DFT results

crystal, symmetry, system, expt., method, remark, result
CH3F, "P21/c, monoclinic", -, -, HSE06+D3(BJ), -, electron effective mass 1.03 m_e
Cl6InNa3, "R3, rhombohedral", -, -, HSE, doubtful, hole mass (harmonic mean over directions) 3.458 m_e
ZrS, P4/nmm, "+3% biaxial strain in the (110) plane, other dimensions held", "unstrained ZrS (NaCl type, Fm-3m): band gap 0 eV (a metal, no gap)", HSE, -, calculated band gap 0.0 eV
InMgNiPt, "F-43m, cubic", at 4 GPa, -, HSE, -, density of states within about 0.2 eV of the Fermi level 0.356 states/eV per atom; mean Fermi velocity 9.599 10⁵ m/s
Ca3GaZn2, "P-3m1, trigonal", -0.5% biaxial strain in the (10-10) plane, -, r²SCAN, -, volume 24 Å³/atom
CsNaHgBi, R3m, -, -, PET-OMat-S (machine-learned potential), -, bulk modulus 7 GPa
Ni2PdSc3, "P4/mmm, tetragonal", -, -, HSE, without LO-TO splitting, highest zone-center phonon 286 cm-1
Ba3CoFe2La6, "P-31m, trigonal", -, -, MACE-MPA-0 (machine-learned potential), -, lowest optical phonon at the zone centre (negative if imaginary) -32.63 cm⁻¹
Ag2Bi4Mg2Sr3, "P-3m1, trigonal", +1.2% biaxial strain in the (0001) plane, -, SCAN0, -, calculated band gap 0.5 eV
MnPd9Ta2, "P4/mmm, tetragonal", -, -, r²SCAN, -, volume 15 Å³/atom
Mg5Zn, "Amm2, orthorhombic", +1% biaxial strain in the (100) plane, -, HISS, -, calculated band gap 0.0 eV
C2N4O4Te3, "C2/c, monoclinic", +1% uniaxial strain along [100], -, HSE06+D3, -, volume 19 Å³/atom
Pt4W, "I4/m, tetragonal", -, -, OFR2, -, density of states within about 0.2 eV of the Fermi level 0.854 states/eV per atom
Cu2B2SSe3, P1, -, -, r²SCAN, -, hole mass (harmonic mean over directions) 0.432 m_e
O7PRh3, "R3m, rhombohedral", -, -, SevenNet-0 (machine-learned potential), -, elastic constant C44 44.58 GPa; Poisson's ratio (Hill average) 0.416; longitudinal speed of sound in a polycrystal 5.900 km/s; transverse speed of sound in a polycrystal 2.239 km/s; elastic Debye temperature 327.1 K
IrNiSi4, R-3m, +0.8% uniaxial strain along [0001], -, DFT-LDA, -, calculated band gap 0.0 eV
AgPd4Re, "Pmmm, orthorhombic", -, -, MACE-MPA-0 (machine-learned potential), -, lowest optical phonon at the zone centre (negative if imaginary) 62.18 cm⁻¹
CdGa2MgPt4, "Cmmm, orthorhombic", -, -, GGA-PBEsol, -, density of states within about 0.2 eV of the Fermi level 0.243 states/eV per atom
YbPt3B2, P6/mmm, -, -, r2SCAN-L, -, formation energy -0.6 eV/atom
Al2As3In, "Imm2, orthorhombic", -1% uniaxial strain along [001], -, GGA-PBEsol, -, lattice constant a 4.122 Å; lattice constant b 12.36 Å; lattice constant c 5.754 Å; density 4.458 g/cm³; mean distance to the nearest neighbour 2.479 Å; shortest distance from As to its first shell of neighbours 2.451 Å
V3Ta5, P4/mmm, -, -, MS2, -, calculated band gap 0.0 eV
Ga2N3P3Sb4, "P3m1, trigonal", -, -, r²SCAN, -, density 5.087 g/cm³; mean distance to the nearest neighbour 2.304 Å; lattice constant a 3.653 Å; lattice constant c 21.51 Å; mean distance from the Sb site to its first shell of neighbours 2.501 Å
C8H10P2, "P21/c, monoclinic", at 4 GPa, -, r2SCAN+D3(BJ), doubtful, hole mass (harmonic mean over directions) 2.237 m_e
B2 CuPd, -, -, -, AM05, -, elastic constant C44 113.3 GPa; Poisson's ratio (Hill average) 0.365